interstitial N at the asymmetric 52.2° grain boundary (3 -4 0)/(2 -11 10) (Σ75) in bcc Mo, site ranked 76 of 147 from the most stable by a learned potential, 0.67 solute atoms per nm² by r2SCAN meta-GGA → shortest N-Mo distance 1.95 Å, Bader charge of the N solute -1.55 e, Voronoi volume of the N solute 9.7 Å³